DFT results

Formula; Space group; Functional; Valence-band separation Ev1 − Ev2 [eV]
Ag2ZnSiO4; I-4; r2SCAN; 0.09